Computed values

hybrid DFT (HSE06) gives an O vacancy in amorphous In-Zn oxide (In:Zn = 1:1) (162-atom sample no. 5) (remark: a learned potential made the glass; not checked against measurements; corrected for the glass's own relaxation) a long-range migration barrier from the deepest site (charge +2) of 1.18 eV.
DD-PBE0 gives a-In-Zn-O (In:Zn = 1:3) containing an H_i defect (153-atom supercell, sample 5) (remark: a learned potential made the glass; the activation energy is too high, to judge by measurements; the highest saddle's energy is only estimated) a long-range migration barrier from the deepest site (charge +1) of 1.45 eV.
DFT (r2SCAN) gives V_O in a-In-Ga-O (In:Ga = 1:1) (180-atom supercell, sample 7) (remark: a learned potential made the glass; not checked against measurements; corrected for the glass's own relaxation) a long-range migration barrier from the deepest site (charge +2) of 1.33 eV.
HISS gives V_O defect in amorphous In-Ga-Zn oxide, In/Ga/Zn = 1/1/2 (162-atom supercell, sample 5) (remark: a learned potential made the glass; not checked against measurements) a long-range migration barrier from the deepest site (charge +2) of 1.44 eV.
HSE06 (relaxed in HSE06) gives a-In-Zn-O (In:Zn = 2:1) containing an H_i defect (168-atom supercell, sample 8) (remark: a learned potential made the glass; the activation energy is too high, to judge by measurements; corrected for the glass's own relaxation) a long-range migration barrier from the deepest site (charge +1) of 1.34 eV.
HSE06 (relaxed in HSE06) gives V_O defect in amorphous InGaZnO4 with a low density of 4.75 g/cm³ (168-atom supercell, sample 1) (remark: a learned potential made the glass; not checked against measurements) a long-range migration barrier from the deepest site (charge +2) of 1.53 eV.
hybrid DFT (HSE06) gives interstitial H in amorphous In-Zn oxide (In:Zn = 5:1) (174-atom sample no. 2) (remark: a learned potential made the glass; the activation energy is too high, to judge by measurements) a long-range migration barrier from the deepest site (charge +1) of 1.16 eV.
hybrid DFT (HSE06) predicts that interstitial H in a non-crystalline In-Ga-Zn mixed oxide (In:Ga:Zn = 2:1:3 by moles of metal) (162-atom supercell, sample 4) (remark: a learned potential made the glass; the activation energy is too high, to judge by measurements; the highest saddle's energy is only estimated) has a long-range migration barrier from the deepest site (charge +1) of 1.32 eV.
HISS gives interstitial H in a non-crystalline In-Ga-Zn mixed oxide (In:Ga:Zn = 1:3:6 by moles of metal) (154-atom supercell, sample 2) (remark: a learned potential made the glass; the activation energy is too high, to judge by measurements) a long-range migration barrier from the deepest site (charge +1) of 1.33 eV.
hybrid DFT (HSE06) predicts that V_O defect in amorphous In-Ga-Zn oxide, In/Ga/Zn = 1/1/4 (156-atom supercell, sample 6) (remark: a learned potential made the glass; not checked against measurements; corrected for the glass's own relaxation) has a long-range migration barrier from the deepest site (charge +2) of 1.76 eV.
HSE06 (relaxed in HSE06) gives a-In-Zn-O (In:Zn = 1:2) containing an H_i defect (156-atom supercell, sample 7) (remark: a learned potential made the glass; the activation energy is too high, to judge by measurements; a lower path may be missing) a long-range migration barrier from the deepest site (charge +1) of 1.31 eV.
HISS predicts that an O vacancy in amorphous In-Ga-Zn oxide (In:Ga:Zn = 1:4:1) (174-atom sample no. 5) (remark: a learned potential made the glass; not checked against measurements; the highest saddle's energy is only estimated) has a long-range migration barrier from the deepest site (charge +2) of 1.91 eV.
DD-PBE0 gives interstitial H in a non-crystalline In-Ga-Zn mixed oxide (In:Ga:Zn = 3:2:1 by moles of metal) (174-atom supercell, sample 7) (remark: a learned potential made the glass; the activation energy is too high, to judge by measurements) a long-range migration barrier from the deepest site (charge +1) of 1.42 eV.
DD-PBE0 gives a-Ga-Zn-O (Ga:Zn = 1:5) containing an H_i defect (150-atom supercell, sample 5) (remark: a learned potential made the glass; the activation energy is too high, to judge by measurements) a long-range migration barrier from the deepest site (charge +1) of 1.38 eV.
HSE06 (relaxed in HSE06) gives interstitial H in a non-crystalline In-Ga-Zn mixed oxide (In:Ga:Zn = 4:1:1 by moles of metal) (mean over samples) (remark: a learned potential made the glass; the activation energy is too high, to judge by measurements) a long-range migration barrier from the deepest site (charge +1) of 1.40 eV.
DD-PBE0 predicts that interstitial H in a non-crystalline In-Ga-Zn mixed oxide (In:Ga:Zn = 4:2:3 by moles of metal) (mean over samples) (remark: a learned potential made the glass; the activation energy is too high, to judge by measurements) has a long-range migration barrier from the deepest site (charge +1) of 1.52 eV.